At the r2SCAN level, LiMgScF6 (P42nm) shows an energy separation between the two highest valence bands of 0.07 eV.